First-principles data

Al2O3(0001) (α phase, clean surface), F atom (in CF; bonded to C) of reacted CF2 (split into CF (on Al and O) and F (on Al)), coverage 0.73 per nm² | HSE06 ΔSCF on r2SCAN+rVV10 geometries (remark: not checked against measurements; other products may be lower) | core-level F 1s binding-energy shift (relative to F bonded to C in gaseous CF2) -2.74 eV